Computed values

RhPt<sub>2</sub> intermetallic [No. 139], neutral missing Rh atom (v<sub>Rh</sub>), Pt-rich limit, 27-atom supercell | PET-OMAD-S (machine-learned potential) | defect formation enthalpy ΔH<sub>f</sub> 1.12 eV
La2WN4 [Fddd], (010) surface, 13.3 Å film | r2SCAN | valence band maximum below the vacuum level 4.26 eV
calcium mercury oxide CaHgO<sub>2</sub> [No. 194], (11-20) surface plane, 3.6 Å thin film | LDA (remark: doubtful: it includes the strain energy of another functional's geometry) | surface energy σ 0.65 J/m²
Cs4KH5 [R-3m] | LDA | cell volume per atom 27.0 A^3/atom
cobalt silicide Co<sub>3</sub>Si [No. 194], Co-site Pb (Pb<sub>Co</sub>), 1/18 substitution | PBEsol | substitution energy E<sub>sub</sub> 3.78 eV
ordered ScSe<sub>0.5</sub>S<sub>0.5</sub> [No. 194], neutral missing Se atom (v<sub>Se</sub>), calculated in a cell of 32 atoms | HSE06 (remark: doubtful: the average over energy may be far from the value at the Fermi level itself, and can even change the other way) | DOS within ~0.4 eV of E<sub>F</sub> 0.338 states/eV per atom
CLaMo<sub>2</sub>Si<sub>2</sub> [No. 123], C-site N (N<sub>C</sub>), with 12.5% nitrogen | HSE06 | DOS within ~0.4 eV of E<sub>F</sub> 0.342 states/eV per atom
Hf<sub>2</sub>Zr<sub>7</sub> intermetallic [No. 189], Hf-site Ti (Ti<sub>Hf</sub>), 1/6 substitution | r2SCAN+SOC | substitution energy E<sub>sub</sub> 0.07 eV